Computed values

| compound | theory | remark | σ(min. single-hop E_a) over void-adjacent sites (H2 migration, q = 0) [eV] | σ of the lowest single-step E_a over void-adjacent sites (H2 → M–H + O–H, q = 0) [eV] |
|---|---|---|---|---|
| interstitially incorporated H2 molecule in amorphous InGaZnO4 prepared by melt quenching at 270 K/ps | HISS | a learned potential made the glass; not checked against measurements | 0.50 | 0.17 |